First-principles data

Within r2SCAN meta-GGA, hexagonal MoPd2 [P6_3/mmc] is found to have an average volume per atom of 15.1 Å3/atom.

Within HSEsol, orthorhombic ordered Cs1.75Li0.25PtBr2Cl4 [Cmm2] is found to have a density ρ of 4.35 g/cc and a ΔE vs. competing phases of 19 meV atom⁻¹.